Compound; Symmetry; Method; Net moment [μB/atom]
FeRh3Al2; P4/mmm; PBEsol+SOC; 0.69